{"formula": "hexagonal VNaI3", "sg": "P6_3/mmc", "xc": "PBEsol+DMFT", "remark": "not the ground state", "largest lasting moment of a d shell in the paramagnet [μB]": 3.002, "largest instantaneous moment of a d shell [μB]": 3.093}
{"formula": "Lu2ScInO", "sg": "P4/mmm", "xc": "DFT (PBEsol)", "volume [Å³ per atom]": 18.6}
{"formula": "MgAu2Al", "sg": "Fm-3m", "xc": "r2SCAN+rVV10", "density of states within about 0.2 eV of the Fermi level [states/eV per atom]": 0.248, "mean Fermi velocity [10⁵ m/s]": 13.79}
{"formula": "monoclinic Mo2WSTe4Se", "sg": "Cm", "xc": "BEEF-vdW", "energy of formation [eV per atom]": -0.34}